Simulation summary

C15H26O3S (space group P1) was studied in HSE06 hybrid DFT, where its calculated energy gap equals 5.86 eV.

Within HSE06 hybrid DFT, monoclinic lithium rhodium oxide Li<sub>3</sub>RhO<sub>4</sub> (space group C2/m, #12) is found to have a calculated energy gap of 1.97 eV.

Pd5AuBi2 (space group Pmma) was studied in r2SCAN meta-GGA, where its calculated energy gap equals 0.00 eV.

monoclinic magnesium titanium selenide MgTi<sub>2</sub>Se<sub>4</sub> (space group C2/m, #12) was studied in HSE06 hybrid DFT, where its calculated energy gap equals 0.79 eV.

Within r2SCAN meta-GGA, tetragonal Y-Rh-Ga compound Y<sub>5</sub>Rh<sub>2</sub>Ga (space group I4/mcm, #140) is found to have a calculated energy gap of 0.00 eV.

Within HSE06 hybrid DFT, rhombohedral rubidium zirconium fluoride Rb<sub>6</sub>ZrF<sub>12</sub> (space group R-3, #148) is found to have a calculated energy gap of 0.00 eV.

Within HSE06 hybrid DFT, monoclinic barium osmium nitride Ba<sub>2</sub>OsN<sub>4</sub> (space group P2<sub>1</sub>/m, #11) is found to have a calculated energy gap of 3.11 eV.

Within HSE06 hybrid DFT, monoclinic barium zinc oxide Ba<sub>2</sub>ZnO<sub>3</sub> (space group C2/c, #15) is found to have a calculated energy gap of 4.49 eV.